DFT results

HSE06-D3(BJ)//r²SCAN+rVV10 gives the reaction O-H* + Hf(NEtMe)4 → O-Hf(NEtMe)3* + HNEtMe (first ligand exchange) on Si(100)-(2×1), with one OH and one H on each dimer, and every OH on the same side of the row (1.18 nm² cell) (remark: not checked against measurements; crowded by its periodic images) an adsorption energy prior to reaction, negative for binding of -1.35 eV.

HSE06-D3(BJ)//r²SCAN+rVV10 with a ωB97M-V cluster correction predicts that the reaction O-H* + SiMe(OMe)3 → O-SiMe(OMe)2* + MeOH (first ligand exchange) on a-SiO2 surface with an areal OH density of 4.1 × 10¹⁴ cm⁻² (calculated in a cell of 1.45 square nanometers) (remark: not checked against measurements; one patch of a glass that a learned potential made) has an adsorption energy prior to reaction (negative values indicate binding) of -1.33 eV, a reaction energy from separated reactants to separated products of -0.89 eV, a reaction energy ΔE from non-interacting reactants to adsorbed products, desorption not included of -1.26 eV and a gaseous product desorption energy of 0.37 eV.

rev-vdW-DF2//r²SCAN+rVV10 predicts that the reaction NH3(g) + Cl* → NH2* + HCl(g) (exchange with a surface group; the molecule's H atom bonds to the surface group's Cl atom, and the rest of the molecule stays on the surface) at a surface Al atom on H-passivated AlN(0001), except at the reaction site (H coverage of 3/4 monolayer, adjacent Al-H group, surface supercell of 1.00 nm²) (remark: not checked against measurements) has an adsorption energy prior to reaction, negative for binding of -2.58 eV and a reaction energy from separated reactants to separated products of 0.07 eV.

r²SCAN+rVV10 predicts that the reaction Ti(NMe2)4 → Ti(NMe2)3* + NMe2* (dissociative adsorption) on bare Mo(110) surface (cell cross-section 1.12 nm² parallel to the surface) (remark: not checked against measurements) has an adsorption energy prior to reaction, negative for binding of -3.53 eV, an E(product) − E(separated reactants) of -3.14 eV and a reaction energy at the most stable site found, from separated reactants to product of -3.91 eV.